First-principles data

When Mg₁₅MnS₁₆ (magnesium manganese sulfide) (space group Im3̄m, No. 229) is calculated with r²SCANh, the E_form is -1.68 eV atom⁻¹.

When CaHf₁₅O₃₁ (calcium hafnium oxide) (space group P1, No. 1) is calculated with r²SCAN+rVV10, the E_form is -3.80 eV atom⁻¹.

When ZrNb₂C₃ (zirconium niobium carbide) (space group P3̄m1, No. 164) is calculated with r2SCAN, the E_form is -0.78 eV atom⁻¹.

We ran r²SCANh on Ga₁₆Ge₈TeS₇ (space group I4̄, No. 82) and found that its E_form is -0.37 eV atom⁻¹.